First-principles data

Within RPBE, Pt2Ni2SiGe3 [Pm] (+0.5% uniaxial strain along [001]) is found to have a calculated VBM–CBM gap of 0.00 eV.
Within GW (G₀W₀@PBE), HfGeO4 [Cmmm] is found to have a calculated VBM–CBM gap of 3.13 eV.
Within DFT-PBE, BaHgF4 [R-3m] is found to have a calculated VBM–CBM gap of 2.34 eV.
AsAlN2 [P3m1] was studied in GW (G₀W₀@PBE), where its calculated VBM–CBM gap equals 0.31 eV.
Within vdW-DF2, CdI2-type MgI2 [P-3m1] (+1.2% biaxial strain in the (0001) plane) is found to have a calculated VBM–CBM gap of 3.08 eV.
Hf2TiVN4 [P4mm] was studied in SCAN, where its calculated VBM–CBM gap equals 0.00 eV.
Within DFT-PBE, rhombohedral BiO₃Ru [#161] (biaxially strained by +1.5% in the (0001) plane) is found to have a calculated VBM–CBM gap of 0.00 eV.
trigonal ordered WSe₁.₇₅Te₀.₂₅ [#156] (biaxially strained by +1% in the (0001) plane) was studied in HSE06@PBE, where its calculated VBM–CBM gap equals 1.08 eV.